First-principles data

gallium arsenide (001) contacted by hafnium | r2SCAN with HSE06 band edges (remark: this method failed a lab check: a barrier's change between two contacts on one III–V crystal; this method failed a lab check: a barrier's change between two nitrides or other such compounds on Si or Ge) | electron barrier: 0.57 eV | hole barrier: 0.66 eV [measured: Hf on GaAs: Schottky barrier for electrons = 0.82 eV (300 K, n-type; average where reported values spread), Schottky barrier for holes = 0.68 eV (300 K, p-type, chemically etched surface, orientation unknown, photoresponse)]